DFT results

Task: estimate the SevenNet-0 (machine-learned potential) result for CdGaSbTe (space group R3m) (biaxially strained by +0.75% in the (0001) plane).
Answer: softest optical mode frequency at q = 0 (negative if unstable) 36.46 cm^-1